Computed values

Within GGA-PBE, the (111) surface of diamond-cubic Ge (Fd-3m) (9.9 Å film, hydrogen-capped) is found to have a CBM depth below vacuum of 3.81 eV.
A neutral O interstitial in Mo2S3Se (P3m1) (24-atom cell, from the pure elements) was studied in revTPSS (remark: doubtful: it includes the strain energy of another functional's geometry), where its ΔE$_{f}$ equals 1.83 eV.
The (100) surface of HfTiO4 (P-421m) (4.8 Å film) was studied in GGA-PBE, where its computed E$_{g}$ equals 3.57 eV. When HfTiO4 (orthorhombic, Pbcn) is measured, the optical gap is 3.42 eV (nanostructure, nanocrystalline sputtered film, allowed indirect transition, optical transmission).
HfNb$_{2}$O$_{8}$Zr (I$\bar{4}$2m) was studied in MACE-MPA-0 (machine-learned potential), where its atomic volume equals 11.2 Å³/atom.
The point defect W$_{\mathrm{Mo}}$ (site 2 of 2) in MoN (P6$_{3}$/mmc) (1 in 16) was studied in LAK (remark: doubtful: it includes the strain energy of another functional's geometry), where its substitution energy equals 0.59 eV.
Within GGA-PBE, a neutral Ni vacancy in CoNiSi4 (R-3m) (24-atom cell, from the pure elements) (remark: doubtful: it includes the strain energy of another functional's geometry) is found to have a ΔE$_{f}$ of 2.41 eV.
Within PET-OMat-S (machine-learned potential), the neutral point defect V$_{\mathrm{Ni}}$ (site 1 of 2) in delta-Ni$_{2}$Si (24-atom cell, Si-rich) is found to have a ΔE$_{f}$ of 0.53 eV.
Within GGA-PBE, Si7C (P-43m) is found to have a mass density of 2.462 g/cm³, an average nearest-neighbour interatomic distance of 2.142 Å, a unit-cell edge length a of 5.201 Å, an avg. distance from C to its 4 NNs of 2.024 Å and an avg. distance from Si to its 4 NNs of 2.293 Å.